Simulation summary

monoclinic MnGeF6 (space group P2_1/c)
functional: r²SCAN+U
volume: 13.1 Å³/atom

tetragonal USrRbO4 (space group I4mm)
functional: r²SCAN+U
electron effective mass: 3.50 m_e